Computed values

r2SCAN run on berlinite AlPO4 [P3121], (01-12) surface finished: surface energy σ = 0.97 J m-2
r2SCAN+rVV10 run on Hf2CuGe4 [Cmcm], (171) surface finished: electron work function = 4.55 eV
r2SCAN+rVV10 run on Th5Ge4Te [Immm] finished: E_f = -1.01 eV/atom
HSE06 run on potassium triniobate [P21/c] finished: static ε_r = 22.5